ZrCl4 adsorbed on AlN(10-10), with one NH2 on each top Al and one H on each top N, coverage 1.08 per nm², intact by r2SCAN+rVV10 → closest bonding distance of adsorbate Zr to surface N 2.36 Å, shortest hydrogen bond donated by surface N-H groups, H···Cl distance 2.41 Å, largest-magnitude change in Zr-Cl bond length on adsorption (signed) 0.133 Å